First-principles data

evGW0@PBEsol predicts that ordered ZnSe0.5Te0.5 (P3m1) has a calculated lowest direct bandgap of 1.543 eV. Measurements on ZnSe0.5Te0.5 (alloy, F-43m) find a band gap of 2.12 eV.